Simulation summary

r2SCAN run on Ni3Si2Zn (P6/mmm) finished: maximum ρλ over the transport axes = 20.8 ×10⁻¹⁶ Ω m²
r2SCAN run on Sn5As4P (I4/mmm) finished: density of states at the Fermi level = 0.31 per eV per atom
r²SCAN+U run on MgMnF4 (Cm) finished: avg. Bader vol. (Mg) = 4.7 Å^3, avg. Bader vol. (Mn) = 10.1 Å^3, avg. Bader vol. (F) = 13.4 Å^3
r2SCAN run on MgTaZn2 (P4/mmm) finished: DOS at EF with SOC = 0.29 per eV per atom, cohesive energy per atom with spin-orbit coupling (SOC) = 3.08 eV per atom
r2SCAN run on B3GaNi10 (Fm-3m) finished: V/N = 9.8 Å^3/atom
r2SCAN run on ordered HfIn0.5Al0.5 (P4/mmm) finished: colour parameter L* = 74, a* = 2, CIELAB b* = 0.00, CIE 1976 a,b chroma = 2
r2SCAN run on CuZn7 (P-6m2) finished: mean net atomic charge of Cu from Bader analysis = -0.19 e, mean net atomic charge of Zn from Bader analysis = 0.03 e
r2SCAN run on CuPtIrS4 (Imma) finished: formation energy from the elements = -0.51 eV per atom